At the PBEsol level, CsRbMgCrH6 in P3m1 shows a VRH shear modulus G of 11.55 GPa, a Hill Young's modulus E_H of 28.96 GPa, a highest Γ-point phonon frequency of the simulation cell of 1430 cm⁻¹, a formation energy referenced to the P-3m1 phases of Cs2MgCrH6 and Rb2MgCrH6 of 1.560 meV/atom, a Poisson's ratio (Voigt–Reuss–Hill average) of 0.254 and a longitudinal sound speed in the polycrystalline material of 3.385 km/s.